First-principles data

## a single W adatom on two layers of pseudomorphic Rh on Ru(0001)
r²SCAN+rVV10 results
remark: not checked against measurements; the slab's magnetism may be an artefact; the added element's arrangement is assumed
minimum activation energy for surface diffusion by hopping: 0.502 eV